Calculated properties

B2GP-PLYP-D3(BJ)//ωB97X-D3(BJ) run on gas-phase dipolar dissociation e⁻ + Sc(NH2) → Sc⁺ + NH2⁻ + e⁻ (remark: not checked against measurements; spin-contaminated) finished: thermochemical onset at 0 K = 9.39 eV
RPBE on r2SCAN geometries run on α-cristobalite SiO2(101) with 4.9 single silanols per nm², then modified (added HCl: 0.6 per nm²), recoil ejection of Cl from the surface, T = 0 K, cell area A = 1.63 nm², outward recoil ⊥ surface, Cl bound to 1 surface Si, height −1.59 Å relative to the topmost atom (remark: not checked against measurements) finished: energy required to fully detach neutral Cl without re-optimisation of any atomic positions = 4.67 eV
rev-vdW-DF2 run on (110) face of bare tungsten, ordered monolayer of the thiol C2H6S (R-SH → RS* + ½ H2, R = ethyl), grafting density 3.54 molecules/nm², 1 per simulation cell finished: mean count of surface attachment bonds = 3 per molecule, average S–W bond length (molecule–surface) = 2.45 angstrom
BEEF-vdW on rev-vdW-DF2 geometries run on (111) face of bare copper, ordered monolayer of the phosphonic acid C2H7O3P (R-PO(OH)2 → RPO3H* + ½ H2, R = ethyl), grafting density 5.21 molecules/nm², 2 per simulation cell (remark: not checked against measurements) finished: energy change per molecule on reaction of the gas with the uncoated surface (negative if energy is released) = -0.78 eV, bare-surface work function Φ_0 = 4.99 eV
LAK + Boltzmann transport with a constant relaxation time run on Li2Si (space group R-3m), DFT-r2SCAN optimised crystal structure (remark: the same calculation in r2SCAN missed its lab check on Hall coefficients for a constant mean free path; so anisotropic that a polycrystal's value can lie far from the mean) finished: low-field ordinary Hall constant at 295 K for a field applied along the a direction (positive if hole-like) = -3.26 ×10⁻¹⁰ m³/C, ordinary Hall resistivity per unit field ρ_H/B at 295 K for weak B along c (negative for electron-like conduction) = -0.662 ×10⁻¹⁰ m³/C, direction-averaged ordinary low-field Hall coefficient R_H at 295 K (negative for electrons) = -2.40 ×10⁻¹⁰ m³/C
PBE0-D3(BJ)//ωB97X-D3(BJ) run on gas-phase electron–AlH(SH) collision process yielding the Al(SH)⁺ fragment ion, a neutral H atom and 2 free electrons (remark: not checked against measurements) finished: thermochemical onset at 0 K = 10.27 eV
ωB97M-V//ωB97X-D3(BJ) run on gas-phase negative ion formation via e⁻ + MoCl5 → MoCl4 + Cl⁻ (remark: not checked against measurements) finished: thermochemical onset at 0 K = -1.91 eV
r2SCAN run on Ge, H_{i}-P_{Ge}, at the measured lattice, charge 0, C3v symmetry, local vibrational mode: the 3rd highest of 4, 2-fold degenerate (remark: the structure may be metastable in r2SCAN) finished: mode kinetic energy fraction on the defect P = 0.74, kinetic energy fraction of the mode localised on the largest contributor of the 3 Ge neighbours at 2.38 Å from the defect P = 0.08, fraction of the mode's kinetic energy on a Ge atom 2.38 Å from the defect's P atom (2nd largest fraction among 3 such atoms) = 0.08, fraction of the mode's kinetic energy on a Ge atom 2.38 Å from the defect's P atom (3rd largest fraction among 3 such atoms) = 0.08
PBEsol on HSE06 geometries run on cubic Y2O3 (space group Ia-3), interstitial H, charge 0, spin 1/2, about C3 symmetry, nucleus: Y with 6 O at 2.25 to 2.33 Å, 4.2 Å from the atom with the most spin, mean of 3 alike (remark: this charge is never the stable one; the isotropic part lacks core polarization) finished: ⁸⁹Y isotropic hyperfine coupling constant = -0.44 MHz, anisotropic ⁸⁹Y hyperfine parameter b (A∥ = a + 2b) = -0.16 MHz
transition-state theory on r2SCAN+rVV10 run on amorphous Al2O3 with 7.2×10¹⁴ OH/cm², reaction O-H* + MoO2Br2 → O-MoO2Br* + HBr at a full inhibitor layer of bis(dimethylamino)dimethylsilane (bound by SiMe2(NMe2)2 + H* → SiC4H12N* + C2H7N; 1.8 per nm²), supercell area 1.11 nm², p_gas = 10 Pa (remark: not checked against measurements; an unconfirmed saddle; one patch of a glass that a learned potential made; the slab has a lower form; with estimated vibrations) finished: Arrhenius parameter E_a for the rate constant from the adsorbed state at 400 °C = 0.94 eV, log10 of the prefactor of the reaction from the adsorbed state in s⁻¹ at 400 °C = 13.2, log10 of the forward rate constant from the adsorbed state (s⁻¹) at 400 °C = 6.2, log10 of the reaction probability per surface collision at 400 °C = -2.1
RPBE//r2SCAN+rVV10 run on (2×1) phase of H-covered Si(001), reaction BH3(g) + H* → BH2* + H2(g) (exchange with a surface group; the two bonds swap partners) at a surface Ge atom next to Si, surface cell area 2.36 nm² (remark: not checked against measurements) finished: E_rxn (separated products vs. separated reactants) = 0.05 eV
r2SCAN run on O vacancy in amorphous In–Ga–Zn–O with a cation ratio In:Ga:Zn of 2:1:2, number of atoms: 161, sample index: 5, Fermi level: CBM, reference: ½O2 (remark: a learned potential made the glass; not checked against measurements; corrected for the glass's own relaxation) finished: minimum formation energy among the sites for charge +2 = 1.38 eV